Calculated properties

At the HSE06 level, HfPS (space group Immm) shows a volume per atom of 17.6 Å³/atom.
According to r2SCAN+rVV10, the AgCdAlTe₃ (130) surface (space group C222₁) has a surface formation energy of 0.42 J/m².
At the r2SCAN level, the Sc₂Au (012) surface (space group Pnma) shows a work function Φ of 3.43 eV.
At the r2SCAN level, the TiW₇ (101) surface (space group P4/mmm) shows a surface formation energy of 3.74 J/m².
According to r2SCAN, the AuAl (011) surface (space group Pnma) has a surface formation energy of 1.03 J/m².
According to derived from diffusion Monte Carlo on cohesion (with LDA's fixed nodes) and from the RPA on formation and cohesion (on r2SCAN's orbitals), Li₂SiO₃ (space group Cmc2₁) has a RPA underbinding in the cohesive energy of 0.23 eV per atom.
According to r2SCAN+rVV10, AgCuCdSiTe₄ (space group I4̄) has a computed energy band gap of 0.65 eV.
At the r2SCAN level, rhombohedral YOF (space group R3̄m) shows a net magnetic moment μ of 0.00 μ_B/atom.